Q: What does HSE06 give for SrPbZr3O8 in Cm, no. 8 (remark: doubtful)?
A: The electron band mass is 1.77 m0.

Q: What does HSE06 give for Au4AgIn in Cmmm, no. 65 (remark: doubtful: the k-mesh, or the interpolation on it, may be too coarse)?
A: The DOS within ~0.2 eV of EF is 0.236 states/eV per atom.